With vdW-DF-cx, we obtain for Ni2Au3CuSn6 (#163) a D(E) averaged from about 0.4 eV below to about 0.4 eV above EF of 0.410 states/eV per atom.
Calculations on Mn3Pt (#221) (two-up, one-down spin sequence) with r2SCAN+SOC yield a magnetic moment per atom of 0.71 μB/atom.
Calculations on PbCd2HgSe4 (#5) with r2SCAN yield a ΔE relative to the I-42m configuration of 1.129 meV/atom.
Calculations on TaVSi3C5 (#8) with SevenNet-l3i5 (machine-learned potential) yield a volume per atom of 11.4 Å³/atom.
With PBEsol, we obtain for Sr2CdZnO2Se2 (#156) (lattice parameters set to Sr2CdZnO2S2 values) a CBM effective mass of 0.20 m_e.
With HSE06, we obtain for Pb2STe (C2/m) a computed band-gap energy of 0.99 eV.
Calculations on C2Cl4N3P (#63) (+1% biaxial strain parallel to (001)) with HSE06+D3 (remark: doubtful) yield a CBM effective mass of 4.81 m_e.
With DD-r2SCANH, we obtain for AgC5N6H3 (P21/c) (+2.4% uniaxial strain along [001], other dimensions held) a computed band-gap energy of 4.16 eV.
Calculations on FeNi6Cu (#123) with r2SCAN yield a D(E) averaged from about 0.2 eV below to about 0.2 eV above EF of 0.766 states/eV per atom, a degree of spin polarisation around EF of -58.62 %, a largest on-site spin moment of 3.141 Bohr magnetons and an orbital magnetic moment of the most magnetic element of 0.054 Bohr magnetons.
Calculations on SrCaFeSnO6 (#216) with BEEF-vdW yield a D(E) averaged from about 0.2 eV below to about 0.2 eV above EF of 0.192 states/eV per atom, a degree of spin polarisation around EF of 52.42 % and a largest on-site spin moment of 3.255 Bohr magnetons.
With vdW-DF3-opt2, we obtain for InAl4As4Sb (#160) (+1% biaxial strain parallel to (0001)) a computed band-gap energy of 0.54 eV.
Calculations on NbZrSe2Te2 (#8) with r2SCAN+D3(BJ) yield an E_f of -0.99 eV per atom.
With PBEsol, we obtain for CsFeSb (P4/nmm) (at 8 GPa) a volume per atom of 23.7 Å³/atom.
With BEEF-vdW, we obtain for BaPdPb3 (#107) an E_f of -0.44 eV per atom.
Calculations on V4CrMn (#123) with PET-OMat-S (machine-learned potential) yield an elastic stiffness c44 of 38.97 GPa, an isotropic Poisson ratio (VRH) of 0.368, an aggregate compressional wave velocity VP of 6.423 km/s, a transverse wave speed cT in a polycrystalline solid of 2.932 km/s and a Debye temperature from elastic wave velocities of 423.7 K.
Calculations on C7H4Cl2Se (#11) with r2SCAN+D3(BJ)-ATM yield an E_f of 0.06 eV per atom.